We ran DFT (PBEsol) on Al2B2N2SbAs (Cm) (on the lattice of Ga2B2N2SbAs) and found that its density of states within about 0.2 eV of the Fermi level is 0.051 states/eV per atom.

We ran DFT (PBEsol) on Ca4GaSb (P4/mmm) and found that its elastic constant C33 is 67.89 GPa, its elastic constant C44 is 16.65 GPa, its Poisson's ratio (Hill average) is 0.252, its longitudinal speed of sound in a polycrystal is 4.414 km/s, its transverse speed of sound in a polycrystal is 2.544 km/s and its elastic Debye temperature is 263.2 K.

When CoMo (Pm-3m) is calculated with HSE12s (remark: not the ground state; without LO-TO splitting), the top optical phonon is 271 cm⁻¹.

When Hf3NbCN3 (Pm-3m) is calculated with SevenNet-l3i5 (machine-learned potential), the energy of formation is -1.42 eV per atom.

When BaAuSn (P63/mmc) (+0.75% biaxial strain in the (11-20) plane) is calculated with DFT (r2SCAN), the strain normal to the (11-20) plane is -0.825 %.

We ran DFT (r2SCAN) on Ba2Mn2FeCoP4 (C222) (at 6 GPa) and found that its lowest optical phonon at the zone centre (negative if imaginary) is 103.7 cm⁻¹.

We ran GW (G0W0@PBEsol) on ordered Cd0.25Hg0.25Zn0.5Te (P-42m) and found that its calculated smallest direct gap is 1.038 eV.

When ZnY2ScN (P4/mmm) is calculated with hybrid DFT (HSE06), the volume is 20.1 Å³ per atom.